{"formula": "amorphous Ga2O3", "case": "Ga atom (bonded to 4 O; 3.84 Å from the defect) at an O vacancy with one H 2.5 Å away (charge -1; as H on metal; the missing O was bonded to 3 Ga; the metals nearest to the vacant site are Ga at 1.1 Å, Ga at 1.6 Å, Ga at 2.5 Å, Ga at 3.1 Å and Ga at 3.4 Å)", "xc": "r2SCAN meta-GGA", "remark": "such values missed their lab check; a learned potential made the glass; metals trap two of the electrons", "C_Q(⁷¹Ga) [MHz]": -11.7, "electric-field-gradient (EFG) asymmetry η": 0.85}
{"formula": "amorphous ternary oxide containing indium and gallium in a mole ratio of 1 to 5", "case": "Ga atom (bonded to 5 O; 3.14 Å from the defect) at interstitial H (charge +1; as a hydroxyl; nearest metals Ga at 2.4 Å, Ga at 2.6 Å, Ga at 2.7 Å, In at 2.8 Å and In at 2.9 Å)", "xc": "HSE06 on r2SCAN geometries", "remark": "such values missed their lab check; a learned potential made the glass", "C_Q(⁷¹Ga) [MHz]": -10.1}